crystal	case	method	nearest-neighbour V–B distance, charge state +1 [angstrom]	V dopant offset from the lattice site at q = +1 [angstrom]	nearest-neighbour V–B distance, charge state 0 [angstrom]	V dopant offset from the lattice site at q = 0 [angstrom]	nearest-neighbour V–B distance, charge state -1 [angstrom]	V dopant offset from the lattice site at q = -1 [angstrom]
cubic boron arsenide	vanadium replacing boron	HSE	2.15	1.95	2.16	1.93	2.25	1.84